Calculated properties

amorphous InGaZnO₄ generated with a cooling rate of 270 K/ps, Zn atom (bonded to 4 O; 3.75 Å from the defect) at an O vacancy holding two H (charge +2; as one H on metal and a hydroxyl; the missing O was bonded to 2 In and 1 Ga; nearest metals Ga at 1.8 Å, In at 2.4 Å, Zn at 2.9 Å, In at 3.0 Å and In at 3.7 Å)
functional: r2SCAN
remark: not checked against measurements; a learned potential made the glass; without the cell's charged background, about 0.2 eV higher per unit of positive charge; with the core hole its sign may differ
Zn 1s binding energy shift without final-state effects, relative to the Zn average in the defect-free film: 0.29 eV
initial-state ΔBE(Zn 1s) vs. the same atom without the defect: -0.05 eV

amorphous In-Ga-Zn oxide (In:Ga:Zn = 1:1:4), Zn atom (bonded to 4 O; 2.68 Å from the defect) at interstitial H (charge -1; as H on metal; nearest metals Zn at 1.7 Å, Zn at 1.8 Å, Zn at 2.2 Å, Zn at 2.7 Å and Zn at 2.9 Å)
functional: r2SCAN
remark: not checked against measurements; a learned potential made the glass; usually not the lowest form at this charge; without the cell's charged background, about 0.2 eV higher per unit of positive charge; with the core hole its sign may differ
Zn 1s binding energy shift without final-state effects, relative to the Zn average in the defect-free film: 0.22 eV
initial-state ΔBE(Zn 1s) vs. the same atom without the defect: -0.06 eV

a-In-Zn-O (cation ratio In:Zn = 1:3), Zn atom (bonded to 4 O; 3.09 Å from the defect) at an O vacancy holding one H (charge -1; as H on metal; the missing O was bonded to 1 In and 3 Zn; nearest metals In at 1.4 Å, Zn at 1.8 Å, Zn at 2.1 Å, Zn at 2.7 Å and Zn at 3.3 Å)
functional: r2SCAN
remark: not checked against measurements; a learned potential made the glass; it may ionize in a larger cell; metals trap two of the electrons, and in HSE06 such forms are almost never as stable as charge +1; without the cell's charged background, about 0.2 eV higher per unit of positive charge; with the core hole its sign may differ
Zn 1s binding energy shift without final-state effects, relative to the Zn average in the defect-free film: -0.40 eV
initial-state ΔBE(Zn 1s) vs. the same atom without the defect: -0.34 eV

amorphous In-Ga-Zn oxide (In:Ga:Zn = 5:1:6), Zn atom (bonded to 3 O and 1 H; to 4 O without the defect; 1.72 Å from the defect) at an O vacancy holding one H (charge -1; as H on metal; the missing O was bonded to 1 In, 1 Ga and 1 Zn; nearest metals In at 1.7 Å, In at 2.0 Å, In at 2.3 Å, Zn at 2.3 Å and Zn at 3.7 Å)
functional: r2SCAN
remark: not checked against measurements; a learned potential made the glass; the structure isn't a minimum in HSE06; metals trap two of the electrons, and in HSE06 such forms are almost never as stable as charge +1; without the cell's charged background, about 0.2 eV higher per unit of positive charge; with the core hole its sign may differ
Zn 1s binding energy shift without final-state effects, relative to the Zn average in the defect-free film: 0.50 eV
initial-state ΔBE(Zn 1s) vs. the same atom without the defect: 0.54 eV

amorphous Ga-Zn oxide (Ga:Zn = 1:2), Zn atom (with a share of the trapped electrons; neighbours O at 1.94 and 2.09 Å; nearest metal Zn at 2.36 Å; 2.7 Å from the defect) at interstitial H (charge -1; as a hydroxyl; nearest metals Zn at 2.4 Å, Ga at 2.4 Å, Zn at 2.4 Å, Zn at 2.7 Å and Zn at 2.7 Å)
functional: r2SCAN
remark: not checked against measurements; a learned potential made the glass; metals trap two of the electrons, and in HSE06 such forms are almost never as stable as charge +1; without the cell's charged background, about 0.2 eV higher per unit of positive charge; with the core hole its sign may differ
Zn 1s binding energy shift without final-state effects, relative to the Zn average in the defect-free film: 0.93 eV
initial-state ΔBE(Zn 1s) vs. the same atom without the defect: 0.72 eV

amorphous indium gallium zinc oxide with an atomic ratio of In:Ga:Zn = 2:1:2, Zn atom (neighbours O at 1.92, 1.94, 1.99 and 2.10 Å; nearest metal In at 3.04 Å; 2.48 Å from the defect) at interstitial H (charge +1; as a hydroxyl; nearest metals Zn at 2.5 Å, Zn at 2.6 Å, In at 2.8 Å, Zn at 2.9 Å and Zn at 3.0 Å)
functional: r2SCAN
remark: not checked against measurements; a learned potential made the glass; without the cell's charged background, about 0.2 eV higher per unit of positive charge; with the core hole its sign may differ
Zn 1s binding energy shift without final-state effects, relative to the Zn average in the defect-free film: 0.26 eV
initial-state ΔBE(Zn 1s) vs. the same atom without the defect: 0.51 eV